Within HSE06, a vanadium atom occupying a silicon lattice site complexed with a boron atom occupying a silicon lattice site in 4H-SiC (4H polytype, charge -1, spin 1/2, on the hexagonal site of Si and the quasi-cubic site of Si, about C1 symmetry, nucleus: Si with 4 C at 1.85 to 1.89 Å, 3.11 Å from the atom with the most spin) (remark: the isotropic part lacks core polarization) is found to have an A_iso(²⁹Si) of -32.9 MHz and an anisotropic ²⁹Si hyperfine constant b (A∥ = a + 2b) of -1.92 MHz.

Within DD-RSH-CAM, a cadmium atom occupying a niobium lattice site (Cd_Nb) in ferroelectric NbLiO3 (remark: a charge may not be stable) is found to have a (+/3+) defect level above the top of the valence band of 1.99 eV, a (+/3+) defect level below the bottom of the conduction band of 4.20 eV, a (2−/+) defect level above the top of the valence band of 2.45 eV, a (2−/+) defect level below the bottom of the conduction band of 3.75 eV, a (3−/2−) defect level above the top of the valence band of 2.49 eV and a (3−/2−) defect level below the bottom of the conduction band of 3.71 eV.